Calculated properties

We ran r2SCAN on HSE06 geometries on Cr on B's site in BN (space group F-43m) (charge -2, spin 5/2, about Td symmetry, nucleus: B with 4 N at 1.48 to 1.59 Å, 2.58 Å from the atom with the most spin, mean of 12 alike) (remark: in a test radical the isotropic part was over 25% off the all-electron value) and found that its ¹¹B Fermi contact term A_iso is 2.63 MHz and its dipolar hyperfine coupling T of ¹¹B (A∥ = a_iso + 2T) is 1.07 MHz.